r²SCAN gives Mg6PtAu2 (P-62m, hexagonal) a mean Bader basin volume (Mg) of 6.8 Å³, a mean Bader basin volume (Pt) of 45.9 Å³ and a mean Bader basin volume (Au) of 42.6 Å³.